Simulation summary

Within r2SCAN+rVV10//rev-vdW-DF2, HI on the (111) surface of iridium precovered with 7.8 CO species per nm² (lateral cell area: 1.03 nm²) (remark: the same calculation in rev-vdW-DF2 missed its lab check on clean surfaces; the layer rearranges into a higher form than its reference, and a lower one may exist; an adsorbed state may be short-lived) is found to have an Ead (negative = bound) of -0.50 eV and a change in adsorption energy relative to the clean surface (positive = weaker binding) of 0.36 eV.
Within r2SCAN meta-GGA, the Cu(Ga)–S(As) pair in cubic GaAs (charge -1, C3v symmetry, atom: the defect's S, with 1 Cu and 3 Ga as neighbours) is found to have an Einstein wavenumber ν̃_E in the stiffest direction with the remaining atoms held fixed of 261 cm-1, a ν̃_E (intermediate-stiffness axis, all other atoms fixed) of 261 cm-1, an Einstein wavenumber along the softest principal axis (all other atoms fixed) of 242 cm-1 and a highest single-atom vibrational wavenumber in a 64-site cell with one k-point and all other atoms frozen of 260 cm-1.
Rh on Ge's site in zinc-blende GeSi in F-43m (ordered model, neutral, 1 unpaired electron, 1e20 defects/cm³) was studied in PBEsol (partly with r2SCAN force constants) + T-matrix and Boltzmann transport (remark: the same calculation in r2SCAN missed its lab check; leaves out scattering by the defect's spin or reorientation; rough, as its electronic state depends on the k-points; the real, disordered material conducts heat much less well), where its lattice thermal conductivity κL at 300 K for a boundary mean free path of 20 nm equals 6.93 W/(m·K), its lattice thermal conductivity κL at 300 K for a boundary mean free path of 100 nm equals 13.2 W/(m·K) and its lattice thermal conductivity κL at 300 K for a boundary mean free path of 1000 nm equals 20.0 W/(m·K).
amorphous indium gallium zinc oxide with an atomic ratio of In:Ga:Zn = 1:4:1 (undefected host, quenched structure no. 4) was studied in HSE06 ΔSCF on r2SCAN geometries (remark: such values missed their lab check; a learned potential made the glass), where its Δ[EB(O 1s) − EB(In 3d)] (mean binding energies, relative to crystalline In2O3) equals 0.18 eV, its Δ[EB(O 1s) − EB(Ga 2p)] (mean binding energies, relative to crystalline β-Ga2O3) equals -0.24 eV and its Δ[EB(O 1s) − EB(Zn 2p)] (mean binding energies, relative to crystalline ZnO) equals -0.25 eV.